r2SCAN meta-GGA predicts that W diffusion along the Σ13 (510)[001] symmetric tilt grain boundary in bcc Mo (remark: this method missed its lab check; may depend on the cell's width) has an activation energy in the easiest direction minus the bulk's of -2.04 eV and an activation energy in the easiest direction minus the bulk's, plus the segregation energy of -2.04 eV.